First-principles data

With N12, we obtain for AgCuIn$_{2}$Te$_{4}$ (space group I$\bar{4}$2m) (ε$_{biax}$ = -2% in the (001) plane) a minimum optical phonon frequency ω$_{min}$ at the Γ point (imaginary modes negative) of 39.23 cm^-1.
With DFT (r2SCAN), we obtain for Na$_{4}$Au$_{2}$PBi (space group Amm2) a minimum optical phonon frequency ω$_{min}$ at the Γ point (imaginary modes negative) of 40.06 cm^-1.
With PET-OMAD-S (machine-learned potential), we obtain for Hf$_{2}$TaMo$_{3}$ (space group Cmm2) a minimum optical phonon frequency ω$_{min}$ at the Γ point (imaginary modes negative) of 28.43 cm^-1.
Calculations on Zn$_{3}$Al (space group C2/m) (ε$_{biax}$ = -2% in the (010) plane) with DFT (r2SCAN) yield a minimum optical phonon frequency ω$_{min}$ at the Γ point (imaginary modes negative) of 85.58 cm^-1.
With hybrid DFT (HSE06), we obtain for CaAuLi (space group Imm2) a minimum optical phonon frequency ω$_{min}$ at the Γ point (imaginary modes negative) of 52.26 cm^-1.
With SevenNet-l3i5 (machine-learned potential), we obtain for Ba$_{2}$MgIn$_{3}$ (space group Cm) (ε$_{biax}$ = -1.5% in the (001) plane) a minimum optical phonon frequency ω$_{min}$ at the Γ point (imaginary modes negative) of 45.55 cm^-1.
Calculations on Cd$_{4}$Zn$_{3}$S$_{6}$Se (space group R3m) (ε$_{biax}$ = -1% in the (0001) plane) with DFT (r2SCAN) yield a minimum optical phonon frequency ω$_{min}$ at the Γ point (imaginary modes negative) of 23.83 cm^-1.
Calculations on ordered Hg$_{0.5}$Mg$_{0.5}$Se$_{0.75}$Te$_{0.25}$ (space group P$\bar{4}$m2) (ε$_{biax}$ = -1.6% in the (100) plane) with DFT-PBEsol yield a minimum optical phonon frequency ω$_{min}$ at the Γ point (imaginary modes negative) of 13.05 cm^-1.
Calculations on WNbZrSnS$_{8}$ (space group P$\bar{1}$) with GFN1-xTB (tight binding) yield a minimum optical phonon frequency ω$_{min}$ at the Γ point (imaginary modes negative) of -41.27 cm^-1.
With PET-OMat-S (machine-learned potential), we obtain for AlB$_{4}$N$_{4}$P (space group R3m) (+3.6% shear, axes [11$\bar{2}$0] and [1$\bar{1}$00]) a minimum optical phonon frequency ω$_{min}$ at the Γ point (imaginary modes negative) of 150.7 cm^-1.
Calculations on Na$_{4}$BaSb$_{2}$ (space group R$\bar{3}$m) with PET-OMat-S+D3(BJ) (machine-learned potential) yield a minimum optical phonon frequency ω$_{min}$ at the Γ point (imaginary modes negative) of 56.84 cm^-1.
Calculations on Ga (space group Cmcm) (at 6 GPa) with DFT-PBEsol yield a minimum optical phonon frequency ω$_{min}$ at the Γ point (imaginary modes negative) of 57.54 cm^-1.